formula & symmetry & theory & result \\
\hline
CoPd$_2$Al$_8$ & #12 & r2SCAN meta-GGA & L* value 77; redness (a*) 3; yellowness (b*) -2; C* value in CIELAB color space 4 \\
AuSbS$_3$ & #14 & r2SCAN+rVV10 & Au 5d PDOS per atom integrated over occupied states 9.1; mean energy of the filled gold 5d states measured from the valence band edge -4.42 eV; Sb 5s PDOS per atom integrated over occupied states 1.8; mean energy of the filled antimony 5s states measured from the valence band edge -8.13 eV; Sb 5p PDOS per atom integrated over occupied states 2.4; S 3p PDOS per atom integrated over occupied states 4.6 \\
Mg$_2$Al$_3$B$_{10}$ & #191 & r2SCAN meta-GGA & mean imaginary dielectric constant ε₂ due to interband transitions at wavelengths of 800 to 2500 nm 22 \\
RbNiPuS$_3$ & #63 & r2SCAN meta-GGA & Rb 4p PDOS per atom integrated over occupied states 6.0; mean energy of the filled rubidium 4p states measured from the valence band edge -11.27 eV; Ni 3d PDOS per atom integrated over occupied states 8.6; mean energy of the filled nickel 3d states measured from the valence band edge -2.07 eV; Pu 6d PDOS per atom integrated over occupied states 2.4; Pu 5f PDOS per atom integrated over occupied states 5.2 \\
BaMgIn & P4/nmm & r2SCAN meta-GGA & ħω_p (intraband, unscreened) 3.24 eV; smallest principal Drude plasma energy ħω_p 0.97 eV; energy of the lowest plasmon mode 9.60 eV; absorptance averaged over the solar spectrum in the opaque limit 47 %; visible light transmittance of a 10 nm film 31 %; bandwidth of hyperbolic dispersion 0.23 eV \\
BaPd$_3$Cu$_2$ & #191 & r2SCAN meta-GGA & DOS at E$_F$ 0.31 per eV per atom \\
Sc$_3$RuGaAl$_2$Ge$_2$ & #38 & r2SCAN meta-GGA & volume-normalised absorption cross-section of a small spherical particle in water over 400–700 nm 9.1 μm²/μm³; volume-normalised absorption cross-section of a small spherical particle in water over 700–1350 nm 3.8 μm²/μm³ \\
Y$_2$MgRh$_5$Ge$_2$ & #127 & r2SCAN meta-GGA & Bader volume averaged over Y sites 14.3 Å^3; Bader volume averaged over Mg sites 6.0 Å^3; Bader volume averaged over Rh sites 21.8 Å^3; Bader volume averaged over Ge sites 13.3 Å^3 \\